Computed values

r²SCAN gives Th3P4-type Ce₃S₄ a per-atom electron population of the occupied Ce(5d) states of 1.7, a per-atom electron population of the occupied Ce(4f) states of 1.3, an EF-referenced center of mass of the occupied Ce 4f partial DOS of -0.69 eV, a per-atom electron population of the occupied S(3p) states of 4.6 and an EF-referenced center of mass of the occupied S 3p partial DOS of -4.34 eV. r2SCAN+rVV10 gives Sr₂CeHgS₅ (space group Cmc2₁) a per-atom electron population of the occupied Ce(5d) states of 2.2, a per-atom electron population of the occupied Ce(4f) states of 1.0, a VBM-referenced center of mass of the occupied Ce 4f partial DOS of -1.20 eV, a per-atom electron population of the occupied Hg(5d) states of 9.9, a VBM-referenced center of mass of the occupied Hg 5d partial DOS of -6.44 eV and a per-atom electron population of the occupied S(3p) states of 4.9.